First-principles data

Crystal	Symmetry	System	Theory	Remark	Result
zinc(II) oxide (ZnO)	-	shear strain of +3% between the [1-100] and [11-20] directions	DFT-r2SCAN	-	lowest optical phonon at the zone centre (negative if imaginary) 90.28 cm⁻¹
Hf2TiV3In2C2	Fmmm	-	vdW-DF2	-	calculated band gap 0.00 eV
LaAgMgIn4	P4/mmm	-	DFT-HSE06	-	lowest optical phonon at the zone centre (negative if imaginary) 58.03 cm⁻¹
tetragonal LiSrBi	P4/nmm, #129	-	DFT-PBEsol	without LO-TO splitting	highest zone-center phonon 344 cm-1
YNi2Cu4	I4/mmm	-	SevenNet-l3i5 (machine-learned potential)	-	formation energy -0.17 eV/atom
monoclinic Zr6Al2GaC3	C2/m, #12	-2% isotropic strain within the (001) plane	DFT-PBEsol	without LO-TO splitting	highest zone-center phonon 619 cm-1
CdHg2Zn2S5	R3m	-	vdW-DF	-	hole mass (harmonic mean over directions) 0.213 m_e
orthorhombic GaAl2BP4	Pmm2, #25	-	DFT-PBEsol	-	volume 17.9 Å³/atom
monoclinic Sn5Pb3Si2	Cm, #8	-	DFT-PBEsol	-	formation energy 0.21 eV/atom
rhombohedral ordered Si1.5Ge1.5N4	R-3m, #166	-	DFT-r2SCAN	without LO-TO splitting	highest zone-center phonon 928 cm-1
tetragonal CaTaIr	P4/nmm, #129	lattice fixed to that of CaHfIr	DFT-HSE06	-	calculated band gap 0.00 eV
tetragonal Ti5Pt3	P-4m2, #115	-	DFT-PBEsol	without LO-TO splitting	highest zone-center phonon 349 cm-1
tetragonal Cu2InGaS4	I-4, #82	-	MS0	-	formation energy -0.54 eV/atom
La2Pd2SiAs	P-6m2	-	vdW-DF3-opt2	-	density of states within about 0.2 eV of the Fermi level 0.543 states/eV per atom
tetragonal AgCd2InO4	I-42m, #121	-	DFT (LDA)	-	volume 15.5 Å³/atom
tetragonal Mg3Pd2In	P4/mmm, #123	-	DFT-PBEsol	-	resistivity at 300 K 6.2 μΩ cm
rhombohedral SnSbSe3	R-3, #148	-	rVV10	-	elastic constant C44 10.63 GPa; Poisson's ratio (Hill average) 0.306
In4Al2NSb5	Pm	-	PBEsol+D3(BJ)	doubtful: it includes the strain energy of another functional's geometry	formation energy 0.11 eV/atom
Sc2ZnAl	Pmma	-	DFT-r2SCAN	-	density 4.013 g/cm³; mean distance to the nearest neighbour 2.873 Å; lattice constant a 4.743 Å; lattice constant b 3.352 Å; lattice constant c 9.487 Å; mean distance from the Zn site to its 8 nearest neighbours 2.886 Å
Pb5Se3Te2	Immm	at 1 GPa	DFT (LDA)	without LO-TO splitting	highest zone-center phonon 144 cm-1
tetragonal LaRh2NiB	P4/mmm, #123	lattice fixed to that of ScRh2NiB	r²SCAN+rVV10	-	magnetic moment 0.00 μB/atom
orthorhombic ordered In0.5Ga0.5Sb	Pmm2, #25	-	DFT (LDA)	-	volume 24.8 Å³/atom
SrMg5N2Sb2	I4/mmm	-	SCAN	-	hole mass (harmonic mean over directions) 0.144 m_e
tetragonal ordered Sn0.3Si0.7	I-4m2, #119	-	DFT-r2SCAN	-	formation energy 0.14 eV/atom